Computed values

[LDA] C54 titanium digermanide(100) [Fddd], thickness t = 7.6 Å: work function = 4.43 eV
[LDA] tetragonal CrWO6 [P4/n], 2D sheet, 1L: ionization potential = 8.67 eV
[BLYP] TiNbO4 [I-4m2], (100) surface, 5.9 Å film: calculated band gap = 0.00 eV
[RPBE] tetragonal Fe2BaS4(100) [I4/m], thickness t = 3.6 Å (remark: doubtful): work function = 4.20 eV
[GGA-PBEsol] monoclinic ZnPbO2(010) [P21/m], thickness t = 12.9 Å (remark: doubtful: the cells may differ in a second way, such as a distortion that only some of them made, so their differences needn't come from the stated change): calculated smallest direct gap = 2.090 eV
[GGA-PBEsol] tetragonal ordered Hf0.25Zr0.75O2 [P-4m2]: lattice constant a = 3.580 Å, lattice constant c = 10.34 Å
[PBE+D3(BJ)] HfZr2S6 [C2/m]: shear modulus (Hill average) = 28.56 GPa, Young's modulus (Hill average) = 69.34 GPa
[GGA-PBE] orthorhombic Mo2Ti(010) [Fmmm], thickness t = 11.4 Å: density of states within about 0.2 eV of the Fermi level = 1.115 states/eV per atom
[LDA] trigonal GaInNSb(11-20) [P3m1], thickness t = 7.8 Å: ionization potential = 4.64 eV
[GGA-PBEsol] indium monophosphide, slab model of the (110) surface, thickness ~8 Å, N replacing the outermost P atoms: mean distance to the nearest neighbour = 2.258 Å, height between the outermost atoms = 5.335 Å, distance from a replaced site to the nearest atom of the rest of the film = 2.130 Å
[GGA-PBE] LiAgCl2 [I41/amd], K substituting for Ag, 1 in 8 (remark: doubtful: it includes the strain energy of another functional's geometry): substitution energy = -2.86 eV
[GGA-PBE] trigonal TiSiC2 [P3m1], substitutional tantalum impurity at the titanium site (Ta_Ti) (site 3 of 4), 1 out of 12 (remark: doubtful): net spin moment of the cell = 0.000 μB, largest spin moment on one atom = 0.000 μB